- BaSrCrO4(010) surface (P21/m, #11), t_film = 11.5 Å: DFT-PBEsol ionization energy 2.9 eV
- TlAu3O6 (C2/m), sheet, 2 layers: MS-B86bl ionization energy 6.4 eV